Simulation summary

formula	space group	case	functional	remark	result
scrutinyite (PbO<sub>2</sub>)	-	Lu dopant on a Pb site (LuPb), 1 in 16	SOGGA	-	total spin moment m<sub>s</sub> of the cell 1.025 μB; maximum site-projected spin moment 0.215 μB
Ruddlesden-Popper Ba2SnO4	I4/mmm	Ca substituting for Sn, 1 in 5	r2SCAN+D3(BJ)-ATM	-	total spin moment m<sub>s</sub> of the cell 2 μB; maximum site-projected spin moment 0.407 μB
Ba2CoReO6	Fm-3m	neutral Co-on-Re antisite, 40-atom cell	PBEsol	not the ground state	total spin moment m<sub>s</sub> of the cell 12 μB; maximum site-projected spin moment 2.422 μB
Ga<sub>5</sub>Al<sub>3</sub>Se<sub>7</sub>S	P3m1	P dopant on a Se site (PSe) (site 3 of 7), 14.3% P	DD-r2SCANH	doubtful	total spin moment m<sub>s</sub> of the cell 0.125 μB; maximum site-projected spin moment 0.080 μB
chalcopyrite CuInS2	I-42d	W substituting for In, 1 in 10	r2SCAN+rVV10	-	total spin moment m<sub>s</sub> of the cell 1.074 μB; maximum site-projected spin moment 0.598 μB
NiSeO<sub>4</sub>	Cmcm	S dopant on a Se site (SSe), 1 in 6	PBEsol+SOC	-	total spin moment m<sub>s</sub> of the cell 11.98 μB; maximum site-projected spin moment 1.596 μB; maximum magnitude of the site-projected orbital moment 0.168 μB
NaLi<sub>2</sub>CrO<sub>4</sub>	I-42m	Ca dopant on a Na site (CaNa), 1 in 4	AM05	-	total spin moment m<sub>s</sub> of the cell 5 μB; maximum site-projected spin moment 1.215 μB
ZrSHCl	R3m	neutral Zr vacancy, 28-atom cell	LDA	-	total spin moment m<sub>s</sub> of the cell 0.038 μB; maximum site-projected spin moment 0.002 μB
ordered WSe<sub>0.5</sub>Te<sub>1.5</sub>	P-3m1	As dopant on a Se site (AsSe), 1 in 8	r2SCAN	doubtful: the moment doesn't fit the electron count, so bands are partly filled on this k-mesh	total spin moment m<sub>s</sub> of the cell 0.778 μB; maximum site-projected spin moment 0.118 μB
FeWO4Cl	P4/nmm	neutral Cl interstitial, 28-atom cell	TASK	not the ground state	total spin moment m<sub>s</sub> of the cell 19 μB; maximum site-projected spin moment 4.195 μB
Ba5Nb4O15	P-3m1	In substituting for Nb (3-fold site), 1 in 4	TASK	-	total spin moment m<sub>s</sub> of the cell 2 μB; maximum site-projected spin moment 0.610 μB
α-WO<sub>3</sub>	P4/nmm	Fe dopant on a W site (FeW), 25% Fe	mBJ	-	total spin moment m<sub>s</sub> of the cell 4 μB; maximum site-projected spin moment 1.177 μB
Ga<sub>2</sub>Al<sub>4</sub>P<sub>3</sub>As<sub>3</sub>	Cm	Si dopant on a P site (SiP) (site 3 of 3), 1 in 6	HSE06	doubtful	total spin moment m<sub>s</sub> of the cell 0.500 μB; maximum site-projected spin moment 0.059 μB
Zn4Se3Te	Pmm2	Bi substituting for Te, 1 in 4	MVS	doubtful	total spin moment m<sub>s</sub> of the cell 0.996 μB
ordered In<sub>0.75</sub>Al<sub>0.25</sub>As	Cm	Ti dopant on an Al site (TiAl) (site 2 of 2), 1 in 6	PBEsol	doubtful: the moment doesn't fit the electron count, so bands are partly filled on this k-mesh	total spin moment m<sub>s</sub> of the cell 0.778 μB; maximum site-projected spin moment 0.611 μB
Cd<sub>2</sub>MnSbO<sub>6</sub>	C2/m	Cu dopant on a Cd site (CuCd), 1 in 8	r2SCAN	not the ground state; doubtful	total spin moment m<sub>s</sub> of the cell 15 μB; maximum site-projected spin moment 3.451 μB
antifluorite Mg<sub>2</sub>Ge	Fm-3m	Cr dopant on a Mg site (CrMg), 1 in 32	r2SCAN	-	total spin moment m<sub>s</sub> of the cell 4 μB; maximum site-projected spin moment 3.934 μB
Cd2Zn2SSe3	Amm2	Bi substituting for Se (site 2 of 2), 1 in 12	r2SCAN+D3(BJ)	-	total spin moment m<sub>s</sub> of the cell 1 μB; maximum site-projected spin moment 0.242 μB
Hf<sub>2</sub>VS<sub>4</sub>Te<sub>2</sub>	-	Cl dopant on a S site (Cl<sub>S</sub>) (next to 1 Hf and 2 V) in a sheet, 1 in 12	HISS	doubtful	total spin moment m<sub>s</sub> of the cell 6 μB
chalcopyrite MgGeP<sub>2</sub>	-	Rh dopant on a Ge site (RhGe), 1 in 8	vdW-DF-C09	doubtful: the moment doesn't fit the electron count, so bands are partly filled on this k-mesh	total spin moment m<sub>s</sub> of the cell 0.850 μB; maximum site-projected spin moment 0.274 μB
Y<sub>3</sub>MoO<sub>6</sub>	R-3	Ti dopant on an Y site (TiY), 16.7% Ti	rev-vdW-DF2+U	-	total spin moment m<sub>s</sub> of the cell 7 μB; maximum site-projected spin moment 2.562 μB
Ba<sub>2</sub>ScTiO<sub>6</sub>	Fm-3m	neutral Ba vacancy defect (VBa), 30-atom cell	HSE12	-	total spin moment m<sub>s</sub> of the cell 5 μB; maximum site-projected spin moment 0.587 μB
wurtzite MgTe	-	Li dopant on a Mg site (LiMg), 25% Li	PBEsol+D3(BJ)	doubtful	total spin moment m<sub>s</sub> of the cell 0.437 μB; maximum site-projected spin moment 0.147 μB
Y<sub>2</sub>Mo<sub>2</sub>O<sub>7</sub>	I4<sub>1</sub>/amd	C dopant on an O site (CO) (next to 4 Y), 1 in 28	HISS	-	total spin moment m<sub>s</sub> of the cell 14 μB; maximum site-projected spin moment 1.266 μB
Ta3NbCo8	P3m1	Cu substituting for Co (site 3 of 4), 1 in 24	PBEsol	doubtful	total spin moment m<sub>s</sub> of the cell 4.715 μB
CsLaS<sub>2</sub>	R-3m	P dopant on a S site (PS), 1 in 14	LDA	-	total spin moment m<sub>s</sub> of the cell 1 μB; maximum site-projected spin moment 0.725 μB
Ga5Al3P8	Pmm2	neutral P vacancy (site 2 of 5), 32-atom cell	WC	doubtful: the moment doesn't fit the electron count, so bands are partly filled on this k-mesh	total spin moment m<sub>s</sub> of the cell 0.887 μB; maximum site-projected spin moment 0.179 μB
chalcopyrite AgAlS<sub>2</sub>	-	Fe dopant on an Al site (FeAl), 10% Fe	PBEsol	-	total spin moment m<sub>s</sub> of the cell 5 μB; maximum site-projected spin moment 3.394 μB
NaBi<sub>2</sub>TaO<sub>6</sub>	R3	neutral Ta-on-Na antisite defect (TaNa), 40-atom cell	r2SCAN	-	total spin moment m<sub>s</sub> of the cell 2 μB; maximum site-projected spin moment 0.984 μB
rock-salt CaO	Fm-3m	Mn substituting for Ca, 1 in 16	r2SCAN	-	total spin moment m<sub>s</sub> of the cell 5 μB; maximum site-projected spin moment 4.477 μB
CrOCl	-	N dopant on an O site (NO) in a sheet, 25% N	PBEsol	-	total spin moment m<sub>s</sub> of the cell 11 μB; maximum site-projected spin moment 2.663 μB
Zr<sub>2</sub>TiS<sub>6</sub>	P-3m1	neutral Zr vacancy defect (VZr), 36-atom cell	rVV10	doubtful: the moment doesn't fit the electron count, so bands are partly filled on this k-mesh	total spin moment m<sub>s</sub> of the cell 0.667 μB; maximum site-projected spin moment 0.118 μB